Computed values

- O replacing As near the interface of Al2O3 on As-terminated In0.5Ga0.5As(001), 4.4 Å deep in In0.5Ga0.5As, measured from interface 1 (upper As-terminated (001) face of In0.5Ga0.5As against Al2O3), 2 Ga + 2 In neighbours: hybrid DFT (HSE06) (remark: one site in one model; includes a wider rearrangement of the stack; this method missed its lab check) effective correlation energy U (charge 0) -0.46 eV